DFT results

SrAs<sub>2</sub>O<sub>6</sub> (P-31m, trigonal), holes by r2SCAN + spin-orbit coupling (remark: The holes are so heavy that they may hop rather than move in bands, which the calculation assumes) -> max. power factor/τ (T = 300 K) 23 ×10¹⁰ W/(m K² s), max. power factor/τ (T = 600 K) 25 ×10¹⁰ W/(m K² s), max. power factor/τ (T = 900 K) 24 ×10¹⁰ W/(m K² s)
Mg3CdO4 (Pmn21), holes by r2SCAN + spin-orbit coupling -> max. power factor/τ (T = 300 K) 23 ×10¹⁰ W/(m K² s), max. power factor/τ (T = 600 K) 31 ×10¹⁰ W/(m K² s), max. power factor/τ (T = 900 K) 31 ×10¹⁰ W/(m K² s)